Q: What does PBEsol give for the band of the O-H stretch of weakly hydrogen-bonded OH bonded to Si (one mode per cell) at the reacting site after the step Si-O-H* + HfCl4 → Si-O-HfCl3* + HCl (earlier: SiCl4 binds at O-H and loses Cl as HCl, then H2O replaces the grafted group's Cl with OH, releasing HCl (three times)) on α-cristobalite SiO2(101) slab bearing 4.9 single silanols (≡Si-OH) per square nanometer of surface (1.6 nm² supercell) (remark: such values missed their lab check in r2SCAN+rVV10; the product may have lower forms)?
A: The harmonic vibrational wavenumber ν̃ is 3341 1/cm.